Computed values

Al1 Fe2 Ir2 Sn1 Ti2 in P-4m2, tetragonal, -1% axial strain in the [110] direction / MACE-MPA-0 (machine-learned potential) / strain energy: 0.620 meV atom⁻¹ / uniaxial normal stress (compression negative): -1.422 GPa
TaNbP2 in P3m1 / PBEsol / average volume per atom: 19 Å3/atom
C38H22 in P21/c, monoclinic, at 0.5 GPa / DD-r2SCANH / computed bandgap: 2.3 eV
Ag2CdSnSSe3 in Aem2 / HSE06 / computed bandgap: 0.3 eV